Simulation summary

* Ti5Rh3 (P63/mcm): rev-vdW-DF2 mean density of states in a window of roughly ±0.4 eV centred on E$_F$ 1.210 states/eV per atom
* MoCrPt14 (P4/mmm), neutral Pt vacancy (site 2 of 5), 32-atom cell: BEEF-vdW mean density of states in a window of roughly ±0.4 eV centred on E$_F$ 1.151 states/eV per atom, spin polarisation near the Fermi level 14.99 %, total spin magnetic moment of the cell 4.569 μ_B, largest on-site spin moment 2.700 μ_B